Computed values

[r2SCAN meta-GGA] Sr2Ti3O8 (Pmmn, #59): B0 = 123 GPa